{"formula": "alpha-Ga2O3", "sg": "R-3c", "case": "Hf on Ga's site, charge +1", "xc": "HSE06", "distance from Hf to O (the 3 nearest O) [Å]": 1.99, "stretching force constant between Hf and O (the 3 nearest O) [eV/Å²]": 12.2, "distance from Hf to O (the 4th to 6th nearest O) [Å]": 2.12, "stretching force constant between Hf and O (the 4th to 6th nearest O) [eV/Å²]": 5.0}